Calculated properties

CCSD(T)//ωB97X-D3(BJ) run on gas-phase dissociative electron attachment e⁻ + TeCl(OSiMe3) → Te(OSiMe3) + Cl⁻ (remark: not checked against measurements) finished: thermochemical threshold at 0 K = -0.84 eV
dielectric-dependent range-separated hybrid r²SCAN run on neighbouring Nb_W + F_S defect pair in a free-standing 2H-WS2 monolayer (remark: such values missed their lab check) finished: (−1/0) charge transition level above the VBM = 2.49 eV, (−1/0) charge transition level below the CBM = 0.44 eV, position of the 0/-1 defect transition level relative to E_vac = -3.94 eV
binary-encounter-Bethe (BEB) theory on Hartree-Fock orbitals with an ωB97M-V threshold run on gaseous MgCl(NiPr2), name: chloro(diisopropylamido)magnesium (remark: not checked against measurements) finished: k_ion (Maxwellian electrons, k_BT = 2 eV) = 7.7e-16 m³/s, k_ion (Maxwellian electrons, k_BT = 3 eV) = 5.2e-15 m³/s, k_ion (Maxwellian electrons, k_BT = 5 eV) = 3.2e-14 m³/s, k_ion (Maxwellian electrons, k_BT = 10 eV) = 1.6e-13 m³/s
RPBE//rev-vdW-DF2 run on reaction SiH3CH3* → CH3* + SiH3* on Si-terminated CoSi2(111) precovered with 5.4 CH3 per nm², lateral cell area: 1.12 nm² (remark: the surface itself rearranges) finished: apparent activation energy relative to the gas-phase reactant = 2.44 eV